r2SCAN predicts that ThTl$_{3}$F$_{7}$ [Cmcm] has an effective mass of the electron polaron of 1.7 m_e and a dimensionless Fröhlich hole–phonon coupling constant of 9.43.

r2SCAN gives cobalt antimony sulfide [P2$_{1}$3] an effective mass of the electron polaron of 3.4 m_e.

r2SCAN+rVV10 and r2SCAN predicts that AlBiBa$_{2}$S$_{5}$ [Cmc2$_{1}$] has an effective mass of the electron polaron of 1.4 m_e.

r2SCAN+rVV10 and r2SCAN gives TiP2S6 [R3] an effective mass of the electron polaron of 3.6 m_e and a polaron mass for holes of 1.9 m_e.

r2SCAN+rVV10 and r2SCAN predicts that BaSiSe$_{3}$ [C2/m] has an effective mass of the electron polaron of 2.1 m_e.

r2SCAN gives YScB$_{2}$O$_{6}$ [R-3] an effective mass of the electron polaron of 5.9 m_e.

r2SCAN predicts that SrBiCuS3 [Pnma] has an effective mass of the electron polaron of 1.8 m_e.

r2SCAN+U+rVV10 and r2SCAN+U predicts that CoAsO$_{4}$ [C2/m] has an effective mass of the electron polaron of 1.9 m_e and a polaron mass for holes of 8.6 m_e.

r2SCAN+rVV10 and r2SCAN gives FeSn$_{2}$C$_{6}$N$_{6}$ [P-3] an effective mass of the electron polaron of 6.2 m_e.

r2SCAN gives FeMg$_{2}$Na$_{2}$H$_{8}$ [Pbam] an effective mass of the electron polaron of 2.6 m_e.

r2SCAN+rVV10 and r2SCAN gives BaAgBiTe3 [P21/m] an effective mass of the electron polaron of 0.34 m_e and a polaron mass for holes of 1.7 m_e.

r2SCAN predicts that BaLaGaO4 [P212121] has an effective mass of the electron polaron of 1.8 m_e.

r2SCAN gives SnBi$_{2}$SrO$_{6}$ [R3] an effective mass of the electron polaron of 2.7 m_e.

r2SCAN predicts that holmium aluminate perovskite has an effective mass of the electron polaron of 3.8 m_e.

r2SCAN predicts that NbSmSr$_{2}$O$_{6}$ [P2$_{1}$/c] has an effective mass of the electron polaron of 1.7 m_e.

r2SCAN predicts that monoclinic fergusonite lutetium niobate has an effective mass of the electron polaron of 6.6 m_e.